{"formula": "a-InGaZnO4 (6.9 OH/nm²)", "case": "reaction HfCl4 → HfCl3* + Cl* at a full inhibitor layer of aniline (bound by aniline + OH* → C6H6N* + H2O; 4.3 per nm²), in-plane cell area 1.16 nm², pressure of the gas 10 Pa", "xc": "transition-state theory on HSE06-D3(BJ)//r2SCAN+rVV10", "remark": "not checked against measurements; an unconfirmed saddle; one patch of a glass that a learned potential made; the slab has a lower form; with estimated vibrations", "log10(k/s⁻¹) from the adsorbed state at 250 °C": -5.2}
{"formula": "amorphous WO3 with 4.1 OH per nm² (a model of tungsten's native oxide)", "case": "reaction MoO2Br2 → MoO2Br* + Br*, 1.46 nm² cell, gas at 10 Pa", "xc": "transition-state theory on HSE06-D3(BJ)//r2SCAN+rVV10", "remark": "r2SCAN+rVV10 missed its lab check on sticking probabilities; a lower path may exist; a structure isn't fully relaxed; one patch of a glass that a learned potential made; the saddle may be that of another motion; with estimated vibrations", "log10(k/s⁻¹) from the adsorbed state at 250 °C": 10.3}
{"formula": "a-TiO2 (4.1 OH/nm²)", "case": "reaction MoOF4 → MoOF3* + F*, in-plane cell area 1.46 nm², pressure of the gas 10 Pa", "xc": "transition-state theory on optB88-vdW//r2SCAN+rVV10", "remark": "r2SCAN+rVV10 missed its lab check on sticking probabilities; a lower path may exist; one patch of a glass that a learned potential made; with estimated vibrations", "log10(k/s⁻¹) from the adsorbed state at 250 °C": 7.1}
{"formula": "clean W(110)", "case": "reaction Mo(cht)(CO)3 → C10H7MoO3* + H* (by C-H scission; Mo(cht)(CO)3 = tricarbonyl(cycloheptatriene)molybdenum) at a full inhibitor layer of 3-hexyne (bound by hexyne → C6H9* + ½ H2; 3.4 per nm²), less one molecule per cell,, in-plane cell area 1.48 nm², pressure of the gas 10 Pa", "xc": "transition-state theory on optB88-vdW//r2SCAN+rVV10", "remark": "not checked against measurements; from a constrained structure, not a true saddle; other bonds change too; the top may be a constrained point on the way into the layer; with estimated vibrations", "log10(k/s⁻¹) from the adsorbed state at 250 °C": -2.7}